DFT results

r²SCAN+rVV10 run on unsupported 8-cation-layer (110) slab cleaved from ferroelectric o-ZrO2 (Pca21), polar along c, 1 × (2 N in place of 3 O) on each face of the 37 Å² cell (remark: the same calculation in HSE06 missed its lab check; the k-mesh can miss a band edge) finished: ionisation energy (from the bulk band edge, mean of both faces) = 5.95 eV
one-shot HSE06 on r²SCAN+rVV10 orbitals and geometries run on unsupported 8-cation-layer (011) slab cleaved from ferroelectric o-Hf0.5Zr0.5O2 (Pca21), Ps along c, interleaved Hf and Zr atomic layers, each surface carrying 3 H2O and the positive one donating 1 H⁺ to the negative one, counts per 37 Å² cell (remark: this method missed its lab check; sensitive to the arrangement of H; the k-mesh can miss a band edge) finished: ionisation energy (from the bulk band edge, polarization's positive face) = 7.28 eV, ionisation energy (from the bulk band edge, polarization's negative face) = 6.45 eV